HSEsol predicts that MgHgSi2As4 in I-4 has a calculated band-gap energy of 1.57 eV. In experiments on Ca2O4Si (β, P21/c), the density is 3.27 g/cm³ (298 K). r2SCAN predicts that Ca<sub>2</sub>O<sub>4</sub>Si in Fd-3m has a D<sub>calc</sub> of 3.38 g/cm^3, an E<sub>hull</sub> (compound itself excluded from the hull) of 231 meV per atom and an E<sub>coh</sub> of 5.98 eV/atom. Measurements on (In0.25Ga0.75)2O3 (alloy) find a band gap of 4.55 eV (film). DD-r2SCANH with spin-orbit coupling predicts that Ga<sub>3</sub>InO<sub>6</sub> in Cm has a calculated band-gap energy of 4.53 eV. r2SCAN+rVV10, against HSE06's band edges predicts that a Co interstitial defect in Ag<sub>2</sub>SeSnTe<sub>2</sub> in Cmc2<sub>1</sub> has a donor level below the CBM of 0.32 eV and a deepest defect energy level (above the VBM or below the CBM, whichever is closer) of 0.21 eV. HSE06 predicts that GaO<sub>9</sub>Ta<sub>3</sub> in C2/c has a heat of formation of -2.57 eV/atom. r2SCAN+rVV10 gives beta1-F<sub>6</sub>K<sub>2</sub>U(20-21) surface (remark: may be polar) a surface energy per unit area of 0.55 J/m². r2SCAN+U predicts that BaO<sub>15</sub>V<sub>10</sub> in Cmce has a surface oxygen vacancy formation energy of 5.12 eV. r2SCAN predicts that CuGe<sub>2</sub>Na<sub>6</sub> in R-3m has a D<sub>calc</sub> of 2.66 g/cm^3, an E<sub>hull</sub> (compound itself excluded from the hull) of -3 meV per atom, an E<sub>coh</sub> of 2.11 eV/atom and a N(E<sub>F</sub>) of 0.28 per eV per atom. r2SCAN+rVV10 predicts that the (101) face of KAu2Zn2 in I4/mmm, tetragonal has a work function of 2.53 eV. r2SCAN gives Al<sub>2</sub>LaPt<sub>3</sub> in P6/mmm a shear modulus of elasticity of 81 GPa and an E-modulus of 208 GPa. r2SCAN gives the (112) surface of YPtZn in Pnma a surface energy per unit area of 1.32 J/m². r2SCAN gives IrMg<sub>2</sub>Sn in P6<sub>3</sub>/mmc an average volume per atom of 19.2 Å³ per atom.